1. amorphous form of InGaZnO4, Ga atom (bonded to 4 O; 3.86 Å from the defect) at an O vacancy holding one H (charge -1; as H on metal; the missing O was bonded to 1 Ga and 2 Zn; nearest metals Ga at 1.8 Å, Zn at 2.1 Å, In at 2.5 Å, Zn at 3.0 Å and Zn at 3.4 Å): r2SCAN meta-GGA (remark: not checked against measurements; a learned potential made the glass; metals trap two of the electrons, and in HSE06 such forms are almost never as stable as charge +1; includes a lasting rearrangement of the glass; without the cell's charged background, about 0.2 eV higher per unit of positive charge; with the core hole its sign may differ) Ga 1s binding energy shift in the initial-state approximation, relative to the Ga mean in the pristine film 0.08 eV, change in the atom's initial-state Ga 1s binding energy on introducing the defect 0.14 eV
2. monoclinic HfO2 [P21/c], Ti on Hf's site next to a vacancy of O, charge -1, spin 1/2, on the O site with 3 Hf at a mean 2.08 Å, about C1 symmetry, nucleus: Hf with 6 O at 2.03 to 2.27 Å, 3.31 Å from the atom with the most spin: DD-PBE0 on HSE06 geometries net spin within the atom's Voronoi cell -0.043 electrons
3. (2×1)-reconstructed Si(100) surface with each dimer atom capped by one H, F atom (bonded to Si of the surface; one of 3 alike) of reacted ClF3 (split into Cl (on Si) and 3 × F (on Si)), coverage 0.85 per nm²: PBEsol ΔSCF on r²SCAN+rVV10 geometries (remark: other products may be lower) fluorine 1s ionisation energy referred to the adsorbate-free surface's vacuum level after calibration against a single measured line 690.61 eV
4. hexagonal LaPd5 [P6/mmm], r2SCAN structure: LAK + Boltzmann transport with a constant mean free path (remark: the same calculation in r2SCAN missed its lab check) ordinary RH at 295 K (H ∥ a, low-field limit, negative if electron-like) 1.64 ×10⁻¹⁰ m³/C, ordinary Hall coefficient R0 in the low-field limit (T = 295 K, H ∥ c, negative for electrons) 2.99 ×10⁻¹⁰ m³/C, direction-averaged initial slope dρ_H/dB of the ordinary Hall resistivity at 295 K (negative if electron-like) 2.09 ×10⁻¹⁰ m³/C